DFT results

Compound  Symmetry  Case  Theory  Remark  Result
orthorhombic Rh₃P₂  C222, #21  S-for-P substitution, 1 in 12  r²SCAN  -  lattice parameter a 4.737 Å; lattice parameter b 4.739 Å; c-axis lattice parameter 6.197 Å; average bond length at the dopant site (7 nearest neighbors) 2.436 Å; ΔV_atom/V_atom 0.171 %
Fe4CoSi  P4/mmm  -  r²SCAN  -  formation energy from the elements -0.16 eV per atom
trigonal TiMo₃Se₄Te₄  P3m1, #156  neutral Mo-site vacancy (site 2 of 3), 36-atom cell  HISS  doubtful: the moment doesn't fit the electron count, so bands are partly filled on this k-mesh  calculated electronic gap between occupied and empty levels 0.000 eV; cell spin magnetic moment 1.111 μB; maximum local spin moment 0.847 μB
(101̄0)-oriented hexagonal LaY₂In₆ surface  P6/mmm, #191  22.1 Å film  r²SCAN  doubtful  N(E) within ~0.2 eV of E_F 0.463 states/eV per atom
MgV4GaC2  P-6m2  (11-20) surface, 5.8 Å film  HSEsol  -  N(E) within ~0.2 eV of E_F 0.382 states/eV per atom
AlSi6CGe6  P1  far pair  r²SCAN+D3(BJ)  -  calculated largest gap near E_F 0.499 eV; calculated electronic gap between occupied and empty levels 0.000 eV
tetragonal YCo₂Si₂  I4/mmm, #139  -  HSE  -  N(E) within ~0.4 eV of E_F 0.243 states/eV per atom
orthorhombic ZrTi₂N₄  Cmcm, #63  Ga-for-Ti substitution, 1 in 12  r²SCAN+rVV10  -  ΔE_sub 4.96 eV